Calculated properties

formula, symmetry, case, theory, mean atomic volume [Å³/atom]
Ru2CuAl6, C2/m, +2.4% uniaxial strain along [100], vdW-DF-cx, 14.1
Fe5Pt4Pd, Pmmm, -, SevenNet-0 (machine-learned potential), 14.0